DFT results

r2SCAN meta-GGA predicts that tetragonal O7 Rb2 Sr1 Ta2 (I4/mmm, No. 139) has a ratio of bulk to shear moduli (K/G) of 1.82, a longitudinal wave speed cL of 5.00 km s⁻¹, a shear sound velocity of 2.82 km s⁻¹, a Debye velocity of 3.14 km s⁻¹, a Debye temperature TD of 378 K and a lower limit of lattice thermal conductivity of 0.97 W/mK.

r2SCAN meta-GGA predicts that tetragonal Ge1 Ni3 Rh4 (I4/mmm, No. 139) (remark: metallic, and in good metals electrons carry most of the heat) has a ratio of bulk to shear moduli (K/G) of 2.72, a longitudinal wave speed cL of 5.55 km s⁻¹, a shear sound velocity of 2.76 km s⁻¹, a Debye velocity of 3.09 km s⁻¹, a Debye temperature TD of 394 K and a lower limit of lattice thermal conductivity of 1.1 W/mK.

r²SCAN+rVV10 predicts that BaAu2SnSe3S (P1) has a ratio of bulk to shear moduli (K/G) of 2.95, a longitudinal wave speed cL of 2.64 km s⁻¹, a shear sound velocity of 1.27 km s⁻¹, a Debye velocity of 1.43 km s⁻¹, a Debye temperature TD of 140 K and a lower limit of lattice thermal conductivity of 0.31 W/mK.

r2SCAN meta-GGA predicts that cubic Mg2 Ni1 Rh1 (Fm-3m, No. 225) (remark: metallic, and in good metals electrons carry most of the heat) has a ratio of bulk to shear moduli (K/G) of 1.89, a longitudinal wave speed cL of 5.63 km s⁻¹, a shear sound velocity of 3.14 km s⁻¹, a Debye velocity of 3.49 km s⁻¹, a Debye temperature TD of 430 K and a lower limit of lattice thermal conductivity of 1.1 W/mK.